| crystal | symmetry | functional | remark | net spin moment [Bohr magnetons per atom] |
|---|---|---|---|---|
| monoclinic CaAl2O4 (monocalcium aluminate) | #11 | r2SCAN+rVV10 | - | 0.00 |
| simmonsite AlF6LiNa2 | - | r2SCAN | - | 0.00 |
| Pb3O4 | Pbam | r2SCAN | - | 0.00 |
| tetragonal CoGa2O4 (cobalt gallate) | #91 | r2SCAN+U | - | 0.00 |
| rhombohedral ZrB (zirconium monoboride) | #166 | PBEsol | - | 0.00 |
| monoclinic MoNb2Ti3 | #11 | r2SCAN | - | 0.00 |
| triclinic O7P4Se | #2 | r2SCAN+D4 | - | 0.00 |
| Na3InCl6 | P-31c | r2SCAN+rVV10 | - | 0.00 |
| tetragonal Li6N4Os | #137 | PBEsol | - | 0.00 |
| V4SiC2 | Cmcm | r2SCAN | - | 0.00 |
| orthorhombic Cu2NaSe4Ta | #40 | r2SCANh | - | 0.00 |
| orthorhombic Cs2F6V | #63 | r2SCAN+U | the magnetic order is undecided | 0.11 |
| o-silicon diphosphide | #55 | r2SCAN+rVV10 | - | 0.00 |
| monoclinic KMnO6WY | #4 | r2SCAN | - | 0.00 |
| tetragonal PdRh8 | #139 | r2SCAN | - | 0.00 |
| antifluorite potassium oxide | #225 | r2SCAN | - | 0.00 |
| Sr5Mn5O13 | P4/m | r2SCAN | - | 0.00 |
| orthorhombic AlFeHf | #38 | r2SCAN | the magnetic order is undecided | 0.00 |
| orthorhombic SrI2 (strontium iodide) | #62 | r2SCAN | - | 0.00 |
| MgZn2P2 | P-3m1 | r2SCAN | - | 0.00 |
| orthorhombic Ba2I2O | #72 | r2SCAN | - | 0.00 |
| U2PN2 | P-3m1 | r2SCAN | - | 0.60 |
| tetragonal BiMn2Pd9 | #123 | r2SCAN | the magnetic order is undecided | 0.82 |
| tetragonal Ba5Bi3O | #140 | r2SCAN+rVV10 | - | 0.00 |